Computed values

Compound	Case	Method	Remark	Adsorption energy (negative if bound) [eV]
WF6 adsorbed on α-quartz SiO2(0001) with 9.7 geminal silanols per nm²	coverage 0.70 per nm², intact	RPBE-D3//r2SCAN+rVV10	the same calculation in r2SCAN+rVV10 missed its lab check	-0.27